DFT results

formula; method; remark; electron barrier height [eV]; hole barrier height [eV]
Re contact on CdS(10-10); r2SCAN with HSE06 band edges; "this method failed a lab check: a barrier's change between two contacts on one III–V crystal; this method failed a lab check: a barrier's change between two nitrides or other such compounds on Si or Ge"; 0.06; 2.11
rock-salt NaI(100) covered by tetragonal MoSi2(001); r2SCAN+rVV10 with HSE06 band edges; this method failed a lab check: a barrier's change between two metals on one substrate; 2.04; 2.43